DFT results

Rh3Si2Te4 (Pbca) was studied in r²SCAN+rVV10, where its average volume per atom equals 20.2 Å^3/atom. DyNiAl (P-62m) was studied in DFT (r2SCAN), where its average volume per atom equals 17.8 Å^3/atom. Na5Pb2Cl13 (P-1) was studied in r²SCAN+rVV10, where its average volume per atom equals 26.8 Å^3/atom. the sodium tin chloride Na2SnCl6 (R-3) was studied in r²SCAN+rVV10, where its average volume per atom equals 25.3 Å^3/atom. Within HSE06+D3, Pb2LaO3I (Pmma) is found to have an average volume per atom of 21.2 Å^3/atom. ZnRhF5 (C2/c) was studied in DFT (r2SCAN), where its average volume per atom equals 12.2 Å^3/atom. Within DFT (r2SCAN), CaZrTeO6 (P312) is found to have an average volume per atom of 13.7 Å^3/atom. Within DFT (r2SCAN), the yttrium mercury oxide Y2HgO4 (P-3m1) is found to have an average volume per atom of 15.8 Å^3/atom.